As$_{2}$HgK$_{2}$Mg in Ibam, orthorhombic by HSEsol → calculated minimum direct energy gap 0.90 eV, D$_{calc}$ 4.74 g/cc, formation energy ΔE$_{cp}$ relative to the most competing phases 36 meV atom⁻¹
Al$_{9}$Ti$_{10}$ in I4/mmm, tetragonal by r2SCAN meta-GGA → magnetization M 0.0 Bohr magnetons per atom
Al$_{6}$B$_{8}$Ca$_{3}$O$_{24}$ in R3, rhombohedral by DD-r2SCANH → calculated energy band gap 9.4 eV
LiMn2O2F3 in Cmcm by r2SCAN+U → maximum atomic magnetic moment μ$_{max}$ 3.33 μ_B, saturation magnetization 0.00 T, energy gain of the FM state over the most stable alternative spin configuration -47 meV per magnetic atom